DFT results

Q: What does r²SCAN+U give for K2MnCl5 in P4/mmm (element: Cl)?
A: The Vzz(Cl) is 14.30 10²¹ V/m², the field-gradient asymmetry (Vxx − Vyy)/Vzz at the Cl nucleus is 0.23, the ³⁵Cl quadrupolar coupling constant CQ is 28.24 MHz and the chlorine-35 nuclear quadrupole resonance (NQR) frequency is 14.24 MHz.